Calculated properties

Mo3Ag (P2/m) | optB88-vdW | density of states within about 0.2 eV of the Fermi energy 0.817 states/eV per atom | average v_F 3.969 10⁵ m/s
Bi₂Au₃Rb₂Cs (R3̄m, No. 166) | evGW0@r²SCAN | computed bandgap energy 1.56 eV
Al₂Pt₅La (I4/mmm, No. 139) | DFT-PBEsol | wavenumber of the lowest-lying optical phonon at the Brillouin zone centre (negative if imaginary) 67.86 1/cm
Ag (Fm3̄m, No. 225), (111) plane strained biaxially by +3%, remaining dimensions unchanged | SCC-DFTB (tight binding) | density of states within about 0.2 eV of the Fermi energy 0.352 states/eV per atom | average v_F 11.44 10⁵ m/s | ΔE vs. the undeformed cell 23.56 meV per atom | average in-plane stress (tensile positive) 6.151 GPa
HfPd5 (Cmmm) | DFT-r2SCAN (remark: without LO-TO splitting) | top zone-centre optical mode 201 1/cm
SnScY (P4/nmm, No. 129) | DFT-r2SCAN | ρλ along the c-axis 33.59 10⁻¹⁶ Ω m²
Pd₂HfSi (P6₃/mmc, No. 194) | DFT-r2SCAN | volume 16.2 Å³/atom
GaIn₄PAs₄ (R3m, No. 160) | HSE12 | computed bandgap energy 0.74 eV